DFT results

## t-O<sub>2</sub>Zr, iridium substitutional on zirconium (Ir<sub>Zr</sub>)
r²SCAN results
remark: this charge state isn't settled
QTAIM charge of the Ir atom with the defect in the +7 charge state: 2.48 e

## tetragonal PbTiO3 [P4mm], Ir on Ti's site
r²SCAN results
QTAIM charge of the Ir atom with the defect in the +2 charge state: 2.26 e
QTAIM charge of the Ir atom with the defect in the +1 charge state: 2.06 e
QTAIM charge of the Ir atom with the defect in the 0 charge state: 1.82 e
QTAIM charge of the Ir atom with the defect in the -1 charge state: 1.54 e
QTAIM charge of the Ir atom with the defect in the -3 charge state: 0.82 e

## HfO2 [Pca21], Ir on Hf's site
r²SCAN results
QTAIM charge of the Ir atom with the defect in the -5 charge state: -0.26 e